According to DFT (PBEsol), As2B3P (Imm2) (ε_biax = +1.6% in the (100) plane) has a min. optical phonon freq. at Γ (imag. as negative) of 179.6 cm^-1.

According to WC, AsCuS2 (P3m1) has a min. optical phonon freq. at Γ (imag. as negative) of 56.64 cm^-1.

According to DFT (PBEsol), niccolite (nickel arsenide) has a min. optical phonon freq. at Γ (imag. as negative) of 123.1 cm^-1.

At the r2SCAN meta-GGA level, tetragonal lead titanium oxide (P4mm) shows a min. optical phonon freq. at Γ (imag. as negative) of 98.98 cm^-1, an average ε∞ of 5.937, a long-wavelength refractive index n∞ averaged over polarisation directions of 2.437 and a birefringence Δn (ne − no) of -0.064. As measured, it has an electronic permittivity of 7 (300 K) and a refractive index of 2.75 (tetragonal, at 589 nm).

At the r2SCAN meta-GGA level, the titanium niobium tantalum carbide TiNb2TaC4 (P2/m) (+1.2% uniaxial deformation along [010]) shows a min. optical phonon freq. at Γ (imag. as negative) of 116.8 cm^-1.

According to MACE-MPA-0 (machine-learned potential), Ag3Fe (Fm-3m) has a min. optical phonon freq. at Γ (imag. as negative) of 110.4 cm^-1.

At the r2SCAN meta-GGA level, the niobium molybdenum nitride NbMoN2 (P-3m1) shows a min. optical phonon freq. at Γ (imag. as negative) of 189.8 cm^-1.

At the PET-OMat-S (machine-learned potential) level, Pb2SeTe (R-3m) (ε_biax = -1% in the (0001) plane) shows a min. optical phonon freq. at Γ (imag. as negative) of 18.62 cm^-1.

According to SevenNet-l3i5+D3(BJ) (machine-learned potential), Al2BiPO8 (P222) has a min. optical phonon freq. at Γ (imag. as negative) of -102.0 cm^-1.

At the DFT (PBEsol) level, the yttrium scandium indium nitride Y2ScInN4 (Cm) (ε_biax = -2% in the (001) plane) shows a min. optical phonon freq. at Γ (imag. as negative) of 117.2 cm^-1, an average ε∞ of 9.464 and a long-wavelength refractive index n∞ averaged over polarisation directions of 3.076.

At the DFT (PBEsol) level, antifluorite Li2Te (Fm-3m) (-3% uniaxial strain along [001]) shows a min. optical phonon freq. at Γ (imag. as negative) of 261.6 cm^-1, an average ε∞ of 5.141, a long-wavelength refractive index n∞ averaged over polarisation directions of 2.267 and a birefringence Δn (ne − no) of -0.018.

According to DFT (PBE), a nanosheet of PtS4Se2Sn2 (under an in-plane biaxial strain of +1.6%) has a min. optical phonon freq. at Γ (imag. as negative) of 55.13 cm^-1.

At the PET-MAD-S 1.6 (machine-learned potential) level, the silver beryllium nitride AgBeN (P21/c) shows a min. optical phonon freq. at Γ (imag. as negative) of 46.13 cm^-1.

At the DFT-LDA level, L10 AuCu (P4/mmm) shows a min. optical phonon freq. at Γ (imag. as negative) of 147.5 cm^-1.

At the r2SCAN meta-GGA level, the titanium tungsten carbide TiWC (P3m1) shows a min. optical phonon freq. at Γ (imag. as negative) of 179.7 cm^-1.

According to PET-OMAD-S (machine-learned potential), the potassium copper titanium nitride KCuTiN2 (P-4m2) (ε_biax = +1% in the (001) plane) has a min. optical phonon freq. at Γ (imag. as negative) of 82.80 cm^-1.

According to DFT (PBE), cubic argentous oxide (Pn-3m) has a min. optical phonon freq. at Γ (imag. as negative) of 44.74 cm^-1.

According to DFT (PBEsol), Cd2SSe (R-3m) has a min. optical phonon freq. at Γ (imag. as negative) of -54.62 cm^-1.

At the r²SCAN+rVV10 level, ZrTe2 (P-3m1) (+2.25% biaxial strain in the (0001) plane) shows a min. optical phonon freq. at Γ (imag. as negative) of 103.3 cm^-1.

At the rigid-ion Morse (force field) level, BST50 (Amm2) (ε_biax = -1.2% in the (001) plane) (remark: doubtful) shows a min. optical phonon freq. at Γ (imag. as negative) of 117.8 cm^-1.

At the DFT (PBE) level, the mercury zinc telluride HgZnTe2 (R3m) (ε_biax = +2.4% in the (0001) plane) shows a min. optical phonon freq. at Γ (imag. as negative) of 44.27 cm^-1.

At the DFT (PBE) level, IrCu3 intermetallic (Fm-3m) (cell parameters taken from CoCu3) shows a min. optical phonon freq. at Γ (imag. as negative) of 170.5 cm^-1.

According to DFT (PBE), the barium strontium magnesium antimonide BaSrMg4Sb4 (P-3m1) has a min. optical phonon freq. at Γ (imag. as negative) of 42.35 cm^-1.

At the DFT (PBEsol) level, α-LiFeO2-type lithium indium oxide shows a min. optical phonon freq. at Γ (imag. as negative) of 125.9 cm^-1, an average ε∞ of 4.411, a long-wavelength refractive index n∞ averaged over polarisation directions of 2.100 and a birefringence Δn (ne − no) of -0.012.